Al2O3 (space group R-3, No. 148) / revPBE (remark: doubtful: it includes the strain energy of another functional's geometry) / structural energy difference relative to the C2/m form: 37.56 meV atom⁻¹